| Crystal | Space group | System | Theory | Remark | Formation energy [eV] |
|---|---|---|---|---|---|
| Mg2Zr3Pd3 | P63/mcm, no. 193 | neutral magnesium-on-zirconium antisite, relative to the pure elements, supercell of 32 atoms | r2SCAN | - | 0.07 |
| HgZn7S8 | Cm, no. 8 | neutral interstitial hydrogen, relative to the pure elements, supercell of 32 atoms | LDA | doubtful: it includes the strain energy of another functional's geometry | 1.39 |
| La2ScPt3Si4 | P-4m2 | neutral Sc-on-Pt antisite (5-fold site), 30-atom cell, from the pure elements | HSE06 | doubtful: it includes the strain energy of another functional's geometry | 2.98 |
| Cs2TeCl4I2 | I4/m, no. 87 | neutral chlorine-on-iodine antisite, relative to the pure elements, supercell of 36 atoms | PBEsol | - | -0.53 |
| Hf4TaC5 | R-3m, no. 166 | neutral carbon-site vacancy (site 1 of 3), relative to the pure elements, supercell of 30 atoms | optB88-vdW | doubtful: it includes the strain energy of another functional's geometry | 1.72 |
| VNi3Se4 | P-43m, no. 215 | neutral nickel-on-vanadium antisite, relative to the pure elements, supercell of 32 atoms | MACE-MPA-0 (machine-learned potential) | - | 1.55 |
| TaMoS3Se | P3m1, no. 156 | neutral molybdenum-site vacancy (next to 3 S and 3 Se), relative to the pure elements, supercell of 36 atoms | r²SCAN+SOC | doubtful: it includes the strain energy of another functional's geometry | 5.82 |
| KFeCr2O8 | C2/m, no. 12 | neutral chromium interstitial, relative to the pure elements, supercell of 36 atoms | r2SCAN | not the ground state; doubtful | -1.64 |
| Mg5Zn3O8 | P2/m, no. 10 | neutral oxygen-site vacancy (site 4 of 4), relative to the pure elements, supercell of 32 atoms | HSE06 | doubtful: it includes the strain energy of another functional's geometry | 5.84 |
| Fe2CoAl4 | I4/mmm, no. 139 | neutral cobalt-site vacancy, relative to the pure elements, supercell of 28 atoms | SevenNet-l3i5 (machine-learned potential) | - | 0.90 |
| In5SnSb3Te | P1, no. 1 | neutral antimony-site vacancy (site 1 of 3), relative to the pure elements, supercell of 30 atoms | optPBE-vdW | doubtful: it includes the strain energy of another functional's geometry | 1.28 |
| Mg3Pb3S4Se2 | C2 | neutral Se-on-S antisite (3-fold site), 36-atom cell, from the pure elements | PET-OMat-S (machine-learned potential) | - | 0.17 |
| Ti2Ir2In | P4/mbm, no. 127 | neutral titanium-site vacancy, relative to the pure elements, supercell of 30 atoms | TM | doubtful: it includes the strain energy of another functional's geometry | 4.12 |
| MoMnIr2 | P4/mmm | neutral N interstitial, 32-atom cell, from the pure elements | PBEsol | - | 0.10 |
| VTaO4 | P2/c, no. 13 | neutral oxygen-site vacancy (next to 1 Ta and 2 V), relative to the pure elements, supercell of 24 atoms | HSE06 | - | 6.25 |
| MoVS3Se | Pmm2, no. 25 | neutral interstitial copper, relative to the pure elements, supercell of 24 atoms | rVV10 | - | -0.27 |
| SrNbO3 | R-3c, no. 167 | neutral oxygen-site vacancy, relative to the pure elements, supercell of 40 atoms | PBEsol | doubtful | 6.04 |
| Zr2PdSi2 | Immm, no. 71 | neutral palladium-on-silicon antisite, relative to the pure elements, supercell of 35 atoms | PET-MAD-S 1.6 (machine-learned potential) | - | 1.22 |
| Pd5Zn | P-62m, no. 189 | neutral zinc-site vacancy, 36-atom cell, Pd-rich growth conditions | PBEsol | - | 1.71 |
| TiCu7Al5 | C2 | neutral Cu vacancy (site 3 of 3), 26-atom cell, from the pure elements | PET-MAD-S 1.6 (machine-learned potential) | - | 1.22 |
| Y8BiTe4Se3 | R-3m, no. 166 | neutral tellurium-on-selenium antisite, relative to the pure elements, supercell of 32 atoms | r2SCAN | - | 0.95 |
| K2TiWN4 | I-4 | neutral Ti-on-K antisite (site 1 of 2), 40-atom cell, from the pure elements | HSE06 | doubtful: it includes the strain energy of another functional's geometry | 3.03 |
| Ti2NbSn | Ama2 | neutral Sn-on-Ti antisite (site 2 of 2), 32-atom cell, from the pure elements | r2SCAN | - | 0.59 |
| In4GaAlN6 | P3, no. 143 | neutral nitrogen interstitial, relative to the pure elements, supercell of 36 atoms | MACE-MPA-0 (machine-learned potential) | - | 2.46 |